First-principles data

| Crystal | Space group | Method | Remark | net magnetic moment μ [μ_B/atom] |
|---|---|---|---|---|
| hexagonal SnCoZr | P-62m, hexagonal | r2SCAN | - | 0.0 |
| triclinic CoNi3O6 | P-1, triclinic | r2SCAN | - | 0.3 |
| AsSeCl | P21/c | r2SCAN+rVV10 | - | 0.0 |
| Zn2NHF2 | Cc | r2SCAN | - | 0.0 |
| trigonal AlLuS3 | P-3m1, trigonal | r2SCAN+rVV10 | - | 0.0 |
| Ti4NbC4N | I4/m | r2SCAN | - | 0.0 |
| monoclinic GaPbF7 | P21, monoclinic | r2SCAN+rVV10 | - | 0.0 |
| rhombohedral Cr2Tl2O7 | R3m, rhombohedral | r2SCAN | - | 0.4 |
| Pt3Pb3Bi4 | P4/m | r2SCAN | - | 0.0 |
| monoclinic MnNiF8 | P2/c, monoclinic | r2SCAN+rVV10 | - | 0.0 |
| Pr4Ga2O9 | P21/c | r2SCAN | 4f moments left out | 0.0 |
| cubic Sn6NiLa2 | Fm-3m, cubic | r2SCAN | - | 0.0 |
| Fe2Co3Al | P-3m1 | r2SCAN | - | 1.7 |
| tetragonal IrBi7Ag8Cs16Br48 | I4/m, tetragonal | HSEsol | - | 0.0 |
| hexagonal Pd9Ni3Hf4 | P-6m2, hexagonal | r2SCAN | - | 0.0 |
| orthorhombic CaBaSi2N4 | Pbcm, orthorhombic | r2SCAN+rVV10 | - | 0.0 |